We ran PET-OMat-S (machine-learned potential) on a tellurium substitutional on selenium (Te_Se) (site 2 of 6) in HfZrTaSe6 (space group P3m1, trigonal) (1 out of 24) (remark: doubtful: it includes the strain energy of another functional's geometry) and found that its energy of substitution is 0.86 eV.

We ran r2SCAN meta-GGA on a neutral Sn vacancy (site 2 of 4) in SnGeSe2 (space group Cm) (48-atom cell) (remark: doubtful: the cells may differ in a second way, such as a distortion that only some of them made, so their differences needn't come from the stated change) and found that its average outward breathing displacement of the defect's nearest neighbours is 0.138 Å and its largest displacement of a host atom is 0.582 Å.

We ran AM05 on Li3Ca3Zn5Sn (space group Imm2, orthorhombic) and found that its E_f is -0.10 eV/atom.

We ran HSE06 hybrid DFT on a neutral H interstitial in BaCu2P2 (space group P4/nmm) (30-atom cell) and found that its electronic density of states near the Fermi level (within about 0.4 eV) is 0.242 states/eV per atom.

We ran r2SCAN meta-GGA on a manganese substitutional on niobium (Mn_Nb) in Nb3In (space group Pm-3n, cubic) (1 out of 24) and found that its lattice parameter a is 5.302 Å, its ⟨d⟩ from the doped site to its 14 NNs is 3.093 Å and its volume change per atom is -0.259 %.

When a neutral titanium antisite on the molybdenum site (Ti_Mo) (8-fold site) in TiTaMo2 (space group P4mm, tetragonal) (32-atom simulation cell, with respect to the elemental phases) is calculated with r2SCAN meta-GGA, the defect formation enthalpy ΔHf is 0.17 eV.

We ran rVV10 on C substituting for O in α-SnO (space group P4/nmm) (1 in 16) and found that its energy of substitution is 6.42 eV.

When the (010) surface of Pd6ZnIn5 (space group C2/m) (6.8 Å film) is calculated with DFT (PBEsol) (remark: doubtful: the k-mesh, or the interpolation on it, may be too coarse), the E_vac − EF is 4.47 eV.

When a neutral missing gallium atom (v_Ga) (next to 1 N) in Ga6NP5 (space group C222, orthorhombic) (24-atom simulation cell, with respect to the elemental phases) is calculated with DFT (PBEsol), the defect formation enthalpy ΔHf is 3.85 eV.

When Mn5ZnGa4 (101) (space group P4/mmm, tetragonal) (t_film = 7.9 Å) is calculated with DFT (PBEsol), the net magnetization is 1.37 Bohr magnetons per atom.

When Pb2Sn2SeTe3 (100) (space group C2/m, monoclinic) (t_film = 21.8 Å) is calculated with optB86b-vdW, the calculated Eg (direct) is 0.425 eV.

When Rb2VF2Cl4 (space group C2/m, monoclinic) is calculated with HSEsol, the net magnetization is 0.11 Bohr magnetons per atom.

We ran BEEF-vdW on a neutral Cu-on-Zr antisite in ZrTiMoCu (space group F-43m) (32-atom cell, from the pure elements) and found that its defect formation enthalpy ΔHf is 1.18 eV.

When a neutral antimony antisite on the rhodium site (Sb_Rh) (5-fold site) in Ba2Rh3PdSb4 (space group P-4m2, tetragonal) (30-atom simulation cell, with respect to the elemental phases) is calculated with DFT (PBEsol), the defect formation enthalpy ΔHf is 1.00 eV.

When SnSiCo6Ge4 (space group P6/mmm) is calculated with MS-PBEl (remark: doubtful: it includes the strain energy of another functional's geometry), the mixing energy relative to SnCo3Ge2 and SiCo3Ge2 in the P6/mmm structure is 23.30 meV atom⁻¹.

When a manganese substitutional on gallium (Mn_Ga) (site 1 of 2) in hexagonal Ga2S3 (space group P61, hexagonal) (1 out of 12) is calculated with DD-r2SCANH, the calculated electronic gap between occupied and empty levels is 1.953 eV, the net μ_spin per cell is 4 Bohr magnetons and the largest atomic spin magnetic moment is 4.431 Bohr magnetons.